Calculated properties

| Formula | Space group | Case | Theory | Surface energy per unit area [J/m²] |
|---|---|---|---|---|
| mercury indium bismuth telluride (HgInBiTe) | No. 65 | (1 1 0) slab | r²SCAN+rVV10 | 0.10 |